Formula	Space group	Method	Remark	Result
Ag2HgSnTeS3	Cm	HSE	-	theoretical least direct gap 0.66 eV; theoretical band gap with spin-orbit coupling 0.65 eV; theoretical least direct gap with spin-orbit coupling 0.65 eV
ZnBeS2	Pmc21	HSE	-	theoretical least direct gap 4.52 eV; theoretical band gap with spin-orbit coupling 4.40 eV
AgCdAsTe3	Cc	r²SCAN+rVV10	-	theoretical least direct gap 1.29 eV; theoretical band gap with spin-orbit coupling 0.89 eV
Er(ClO4)3·H2O	P-1	HSE	4f levels left out	theoretical least direct gap 7.68 eV